SiTaTi in P31m, no. 157, neutral Ta on the Ti site, 27 atoms/cell by HSE06 → density of states within about 0.4 eV of the Fermi level 0.642 states/eV per atom
Y5ScSb6 in C2/m, Te substituting for Sb (site 2 of 2), 1 in 18 by BLYP → density of states within about 0.4 eV of the Fermi level 0.186 states/eV per atom
AuCo₄Ti in F4̄3m, no. 216 by PBEsol → density of states within about 0.4 eV of the Fermi level 1.274 states/eV per atom, spin polarisation near the Fermi level -59.48 %, largest spin moment on one atom 1.329 μB
Ga₄Pd₃PtSr₂ in P4̄m2, no. 115, Si at the Ga position (site 1 of 3), 1/16 substitution by r²SCAN → density of states within about 0.4 eV of the Fermi level 0.477 states/eV per atom
Mo₃ReS₄Se₄ in Imm2, no. 44, neutral Mo monovacancy (next to 3 S and 3 Se), 24 atoms/cell by r²SCAN+rVV10 → density of states within about 0.4 eV of the Fermi level 0.407 states/eV per atom
MgPd₄ScSn₂ in R3̄m, no. 166, neutral Sn monovacancy, 32 atoms/cell by r²SCAN → density of states within about 0.4 eV of the Fermi level 0.409 states/eV per atom
As₂Cu₆PS₇ in Pm, no. 6, long dopant–dopant distance by LDA → density of states within about 0.4 eV of the Fermi level 0.320 states/eV per atom
AlTi₂ in P6̄2m, no. 189, neutral Ti monovacancy (next to 6 Al and 6 Ti), 36 atoms/cell by HSE06 → density of states within about 0.4 eV of the Fermi level 0.545 states/eV per atom
CaCu5-type NdPt₅ by MS0 → density of states within about 0.4 eV of the Fermi level 1.065 states/eV per atom, spin polarisation near the Fermi level 44.43 %, largest spin moment on one atom 2.826 μB
CMn₄ in Pm3̄m, no. 221 by r²SCAN+rVV10 → density of states within about 0.4 eV of the Fermi level 0.737 states/eV per atom, spin polarisation near the Fermi level -29.22 %, largest spin moment on one atom 3.999 μB
Al₆AuCu₄Pd in I4/mmm, no. 139 by r²SCAN (remark: doubtful) → density of states within about 0.4 eV of the Fermi level 0.214 states/eV per atom
Mg₅Pt₃ in P1̄, no. 2 by WC → density of states within about 0.4 eV of the Fermi level 0.345 states/eV per atom
Mo₃NbS₂Se₆ in P3m1, no. 156, neutral Mo monovacancy (site 3 of 3), 36 atoms/cell by vdW-DF-cx → density of states within about 0.4 eV of the Fermi level 0.412 states/eV per atom
C₅Ta₂VW₂ in I4/mmm, no. 139, neutral W monovacancy, 50 atoms/cell by r²SCAN → density of states within about 0.4 eV of the Fermi level 0.383 states/eV per atom, spin polarisation near the Fermi level 3.50 %, net spin moment of the cell 1.34 μB, largest spin moment on one atom 1.058 μB
C₂HfTa₃ in P3̄m1, no. 164, Na at the Hf position, 16.7% Na doping by PBEsol → density of states within about 0.4 eV of the Fermi level 0.518 states/eV per atom
Y2CuZn4Ga3 in P-4m2 by r²SCAN → density of states within about 0.4 eV of the Fermi level 0.324 states/eV per atom